Computed values

[PBEsol] Ge-doped antipolar orthorhombic Pbca Hf0.5Zr0.5O2 with 6.25% of the cation sites occupied by Ge, Hf15Zr15Ge2O64 SQS supercell, one configuration, matched to the polar phase's (001) plane at 0% biaxial strain, own lowest-energy orientation (remark: not checked against measurements): minimum pseudocubic lattice parameter = 4.985 Å, intermediate pseudocubic lattice parameter = 5.014 Å, largest pseudocubic lattice parameter = 5.267 Å
[PBE0-D3(BJ)//ωB97X-D3(BJ)] gaseous AsCl2(OEt), name: dichloro(ethoxy)arsine (remark: not checked against measurements; the ion is at best metastable): adiabatic ionization potential = 9.70 eV
[harmonic transition-state theory on r2SCAN+rVV10//rev-vdW-DF2] reaction of adsorbed Mo(NH)F6 with adsorbed H to produce adsorbed Mo(NH)F5 and HF on the Mo/N-terminated (001) surface of β-Mo2N (remark: the same calculation in rev-vdW-DF2 missed its lab check on barriers; may include the slab's own magnetism; only an estimate, as no saddle converged): log10 of the forward rate constant in s⁻¹ at 200 °C, per site at unit coverages = -0.4, log10 of the forward rate constant in s⁻¹ at 300 °C, per site at unit coverages = 2.1, log10 of the forward rate constant in s⁻¹ at 400 °C, per site at unit coverages = 3.9, log10 kb (s⁻¹ per site, unit coverages) at 300 °C = 2.9
[RPBE ΔSCF on r2SCAN+rVV10 geometries] bare Al(111), O atom (bonded to 3 Al of the surface) of the adsorbed product of the step MoO2Cl2 → MoOCl2* + O*, coverage 0.91 per nm² (remark: its lab check passed, but had no case like this; the product may have lower forms): O 1s binding energy (referenced to the Fermi level, calibrated to one measured line) = 530.95 eV
[PBE0-D3(BJ)//ωB97X-D3(BJ)] gas-phase dissociative electron attachment e⁻ + GeMe(vinyl) → GeMe⁻ + C2H3 (remark: not checked against measurements): thermochemical onset at 0 K = 2.27 eV
[PBEsol ΔSCF on r2SCAN+rVV10 geometries] clean TiN(100), C atom (bonded to H, O and C, and to Ti of the surface) of intact adsorbed MeCHO, surface coverage 0.86 nm⁻² (remark: its lab check passed, but had no case like this): C 1s binding energy (referenced to the Fermi level, calibrated to one measured line) = 284.60 eV
[r2SCAN+rVV10] polar orthorhombic (Pca21) ZrO2 with Sc on 6.25% of the cation sites and compensating vacancies on 1.56% of the O sites, (111) film, +3% epitaxial strain, one Zr30Sc2O63 SQS supercell (remark: the polar phase is strongly distorted): cell volume per cation = 34.94 Å^3, mean polar displacement of the anions from their fluorite sites = 0.207 Å, mean biaxial stress (tension positive) = 7.2 GPa
[HSE06] zinc-blende ZnSe (F-43m), W at an interstitial site (remark: a lower state may be missing; this method missed its lab check on levels): zero-phonon line (ZPL) for hole capture at q = +1 = 1.55 eV, dFC (hole capture, initial charge state +1) = 0.30 eV, average vibrational quantum for hole capture by a center of charge +1 = 23 meV, lower limit of the Huang-Rhys parameter for hole capture at q = +1 = 13.3, classical barrier height Eb for nonradiative h⁺ capture at q = +1 = 1.30 eV, peak emission energy Eem for hole capture at charge +1 (if radiative) = 1.25 eV
[transition-state theory on HSE06-D3(BJ)//r2SCAN+rVV10] a-SiO2 with a surface OH coverage of 4.1 per nm², MoCl5 adsorbed on a full inhibitor layer of (3-aminopropyl)triethoxysilane (bound by APTES + H* → SiC7H18NO2* + C2H6O; 1.4 per nm²), 1.45 nm² supercell, gas pressure 10 Pa (remark: not checked against measurements; one patch of a glass that a learned potential made; the slab has a lower form; with estimated vibrations): lg θeq for molecular adsorption at 400 °C, with no reactions considered = -7.5
[HISS + transition-state theory with r2SCAN prefactors] a-In-Ga-Zn-O (In:Ga:Zn = 4:1:1) containing an H_i defect, structure 4, 174 atoms per cell (remark: a learned potential made the glass; the activation energy is too high, to judge by measurements): log10 of the defect diffusivity in cm²/s, charge +1, 100 °C = -21.0, log10 of the defect diffusivity in cm²/s, charge +1, 200 °C = -16.7, log10 of the defect diffusivity in cm²/s, charge +1, 300 °C = -13.9, log10 of the defect diffusivity in cm²/s, charge +1, 400 °C = -11.9
[ωB97M-V//ωB97X-D3(BJ)] gas-phase dissociation ZnMe2(NMe3)⁺ → ZnMe2 + NMe3⁺ (remark: not checked against measurements): energy of dissociation at 0 K = 0.57 eV
[r2SCAN+rVV10//rev-vdW-DF2] reaction Ir(acac)3* + H* → Ir(acac)2* + Hacac* on Al/Ir-terminated IrAl(110), Hacac: acetylacetone (enol), acac: acetylacetonate (remark: this method puts whole depositions too far uphill): reaction energy with each species adsorbed separately = -2.05 eV
[transition-state theory on HSE06-D3(BJ)//r2SCAN+rVV10] Si(100)-2×1 fully covered by H–Si–Si–OH dimers with the same orientation along the row, bis(ethylcyclopentadienyl)ruthenium adsorbed on a full inhibitor layer of (dimethylamino)trimethylsilane (bound by SiMe3(NMe2) + H* → SiC3H9* + C2H7N; 3.4 per nm²), 1.18 nm² supercell, gas pressure 10 Pa (remark: not checked against measurements; crowded by its periodic images; with estimated vibrations): lg θeq for molecular adsorption at 250 °C, with no reactions considered = -8.6
[HISS + one-dimensional multiphonon theory with HSE06 coupling] m-HfO2, substitutional Ru impurity at the Hf site, net spin moment: 3 μB for charge +1, 2 μB for charge 0 (remark: the host also self-traps holes; depends on where the coupling is taken; such values missed their lab check badly, and real capture can be far faster): σp(T = 300 K) for direct multiphonon capture of a hole at a defect of charge 0 = 4.9e-20 cm²
[scalar-relativistic r2SCAN] isolated Zr⁰–Ag⁰ atom pair, lowest-energy electronic state found: energy of the HOMO with the atoms 1.3 Å apart = -3.75 eV, energy of the HOMO with the atoms 1.4 Å apart = -3.61 eV, energy of the HOMO with the atoms 1.5 Å apart = -3.54 eV, energy of the HOMO with the atoms 1.6 Å apart = -3.46 eV, energy of the HOMO with the atoms 1.8 Å apart = -3.60 eV, energy of the HOMO with the atoms 2 Å apart = -3.60 eV
[scalar-relativistic r2SCAN] an isolated pair of neutral Y and Pb atoms, lowest electronic state found, spin-unrestricted (remark: spin-contaminated, so the true ground state's may differ): number of excess majority-spin electrons at a distance of 0.5 Å = 3, number of excess majority-spin electrons at a distance of 2.4 Å = 1, number of excess majority-spin electrons at a distance of 2.6 Å = 1
[LAK on r2SCAN geometries] a-InGaZnO4 at a low density of 5.53 g/cm³, O atom (bonded to 1 Ga and 3 Zn; 3.64 Å from the defect) at an O vacancy holding one H (charge +1; as H on metal; the missing O was bonded to 1 Ga and 2 Zn; nearest metals Zn at 2.1 Å, Ga at 2.2 Å, Zn at 2.5 Å, Zn at 3.3 Å and Ga at 3.8 Å) (remark: such values missed their lab check; a learned potential made the glass; includes a lasting rearrangement of the glass): oxygen-17 quadrupolar coupling C_Q = 1.90 MHz
[RPBE//rev-vdW-DF2] decomposition of adsorbed Ru(PF3)3 to adsorbed Ru(PF3)2 and adsorbed PF3 on the Ru(0001) surface (remark: this method puts whole depositions too far uphill): reaction energy with each species adsorbed separately = 0.03 eV
[PBE0-D3(BJ) on r2SCAN+rVV10 geometries] amorphous SiO2 with one OH group to six Si (modelled as Si36O75H6), one Xe atom, at one cell's lowest site, centred 3.08 Å from the nearest atom of the undisturbed glass, closest contact Xe to O 3.21 Å (remark: not checked against measurements; the glass is a bond-switching model): ΔE_sol (free gas → dissolved state, negative if exothermic) = -0.09 eV
[PBEsol] 180° DW on (11-20) in wurtzite-type ZnO, a-plane (armchair) inversion domain boundary, -4% basal-plane biaxial strain (remark: not checked against measurements): domain wall energy per unit area = 238.2 mJ/m², domain-wall motion barrier per unit wall area = 216.5 mJ/m², polarization difference across the domain wall = 207.0 μC/cm²
[rev-vdW-DF2] Ga in place of one Al atom 4.7 Å below the Al-terminated θ-CuAl2(001) surface (remark: this method missed its lab check on pure metals): substitution energy of Ga for Al (Ga referenced to gas-phase GaH3 minus 3/2 H2, Al to solid Al) = -1.30 eV
[r2SCAN+rVV10] anatase TiO2:B (2 B replacing Ti, 1 O vacancy, 16-formula-unit cell), lowest-energy configuration in the search, zero-stress geometry, symmetry P-1 (remark: not checked against measurements): min. lattice const. = 3.762 Å, middle value of the three lattice constants = 3.798 Å, longest unit-cell edge = 9.621 Å, volume per formula unit = 34.36 Å^3, maximum deviation of the atoms from their ideal crystallographic positions = 1.20 Å
[r2SCAN + T-matrix and Boltzmann transport] β-Si3N4, H at an interstitial site, defects of charge -1, no scattering by free electrons or holes, mean over crystal directions (remark: this method missed its lab check on dopants that give free carriers; the defect's scattering is probably a little low; this method makes the pure crystal's conductivity far too high; a defect's relative effect may be much too large): n_defect for a 10% reduction in κL at 300 K = 2e+19 per cm³, n_defect for a 50% reduction in κL at 300 K = 3e+20 per cm³
[r2SCAN+rVV10] Mg single atom + V_Se(top) in free-standing 1T-HfSe2 monolayer, adatom site after deposition from below (remark: this method missed its lab check): height above the mid-plane of the sheet = -2.57 Å